Calculated properties

| Compound | Space group | Functional | Calculated VBM–CBM gap [eV] |
|---|---|---|---|
| Fe2Se3 | P-3m1 | HSE | 0.00 |
| HgSnAs2 (mercury tin arsenide) | R-3m, #166 | HSE | 0.00 |